First-principles data

cubic diamond (C), substitutional O impurity, defect charge of -2
functional: HSE06 (partly with r²SCAN force constants) + T-matrix
remark: not checked against measurements; from a small supercell, whose images affect the defect strongly
lowest resonance frequency in phonon scattering from the phase shifts, including broad resonances: 8.2 THz